Computed values

crystal & symmetry & theory & formation energy from the elements [eV/atom] \\
\hline
KPbCl3 & Pm-3m & PET-OMAD-S (machine-learned potential) & -1.43 \\